We ran r²SCAN+rVV10 on the etch step (*O)2SiF(OH) + HF(g) + NH3(g) → (*O)SiF2(OH) + *OH + NH3(g) (HF breaking the Si-O back bond, with NH3 as the proton's relay) on SiO2(0001) (α-quartz) with a surface hydroxyl density of 9.7 nm⁻² in the form of geminal silanols (1.44 nm² supercell) (remark: a proton is already shared or passed in the adsorbed state) and found that its ZPVE correction to the pre-reaction co-adsorption energy of both molecules is 0.23 eV.